Calculated properties

compound & space group & system & theory & remark & VBM depth below vacuum [eV] & experimental value \\
\hline
Ga2SeS & - & two-dimensional (2D) nanosheet & DFT (LDA) & doubtful & 5.9 & - \\
GaInS2 & P-3m1 & two-dimensional (2D) nanosheet, number of layers: 2 & HSE06@PBE & - & 6.4 & - \\
galena (lead(II) sulfide) & Fm-3m & (001) slab, 12.0-Å-thick slab & AM05 & - & 4.4 & PbS (Fm-3m): ionisation energy = 5 eV (photoemission threshold) \\
InBi2SbTe6 & Cm & two-dimensional (2D) nanosheet, number of layers: 2 & DFT (LDA) & doubtful & 5.3 & - \\